- interstitial H near the SiO₂/Al₀.₂₅Ga₀.₇₅N interfaces on both polar faces, N-face (0001̄) Al₀.₂₅Ga₀.₇₅N/amorphous SiO₂ interface 2, 3.6 Å on the a-SiO₂ side, bonded to 1 O in charge state +1, to 1 Ga in charge state -1: HSE06 hybrid DFT (remark: one site in one model; includes a wider rearrangement of the stack; this method missed its lab check) trap energy E_T − E_V for the +1/-1 transition, with respect to the Al₀.₂₅Ga₀.₇₅N valence band 3.38 eV, energy from the +1/-1 defect transition level up to the Al₀.₂₅Ga₀.₇₅N CBM 0.34 eV, thermodynamic transition level ε(+1/-1) relative to the valence band maximum of amorphous SiO₂ 4.22 eV, E_CBM(a-SiO₂) − ε(+1/-1) 3.25 eV